formula  symmetry  case  functional  result
GaAl3O6 (gallium aluminum oxide)  R-3  nickel interstitial  r²SCAN, against HSE06's band edges  defect's donor level, below the conduction-band bottom 1.88 eV; defect's acceptor level, above the valence-band top 6.57 eV; defect's deepest level, from the nearer band edge 2.19 eV
AgIrS2  P21/m  neutral S vacancy, S-rich  DFT (r2SCAN)  defect formation energy 2.50 eV